Simulation summary

MoRh$_{2}$Co in I4/mmm, neutral point defect V$_\text{Mo}$, 32-atom cell; r2SCAN; near-Fermi-level density of states (DOS, window half-width ≈ 0.4 eV) 0.806 states/eV per atom; near-E$_{F}$ spin polarization -15.72 %; total magnetization of the cell 16.21 μ_B; maximum local spin moment 1.975 μ_B
Fe$_{3}$Pt$_{2}$, thin film exposing the (001) face, about 9 Å thick ({100} on the underlying cubic axes); MVS; near-Fermi-level density of states (DOS, window half-width ≈ 0.2 eV) 0.784 states/eV per atom; near-E$_{F}$ spin polarization -62.41 %; maximum local spin moment 3.247 μ_B
Y2RuIn3 in P63/mmc, (10-10) surface, 10.0 Å film; r2SCAN; mean NN distance 2.946 Å; slab thickness between the outermost nuclei 8.802 Å; closest atom–atom distance 2.749 Å
CsF$_{2}$ in I4/mmm; r²SCAN+D3(BJ); near-Fermi-level density of states (DOS, window half-width ≈ 0.4 eV) 0.564 states/eV per atom
Ta5Mo in Cmmm, (010) surface, 6.9 Å film; r2SCAN; near-Fermi-level density of states (DOS, window half-width ≈ 0.2 eV) 1.189 states/eV per atom
CuHgSI in Pna21, (100) surface, 10.6 Å film; r2SCAN; E$_{surf}$ 0.16 J/m2
ScNiAl4 in P21/m; r2SCAN; V/N 16.0 Å^3/atom
Rh3NiGa2 in P-3m1, (11-20) surface, 6.3 Å film; r²SCAN+rVV10 (remark: doubtful); near-Fermi-level density of states (DOS, window half-width ≈ 0.2 eV) 0.448 states/eV per atom
La2Cu2Ga in P4/mbm, Ge substituting for Ga, 1 in 6; r2SCAN; substitutional energy -0.33 eV
Heusler TiCo$_{2}$Al, point defect Ir$_\text{Co}$, 1 in 16; r2SCAN; near-Fermi-level density of states (DOS, window half-width ≈ 0.4 eV) 0.331 states/eV per atom; near-E$_{F}$ spin polarization 88.95 %; total magnetization of the cell 7.999 μ_B; maximum local spin moment 0.910 μ_B
(101) rutile tin dioxide surface, 5.3 Å film; HSE12 (remark: doubtful: it includes the strain energy of another functional's geometry); E$_{surf}$ 1.58 J/m2
SrPtIn, (001) film, about 14 Å thick (on the ordered crystal's own axes); HISS; calculated E$_{g}$ 0.00 eV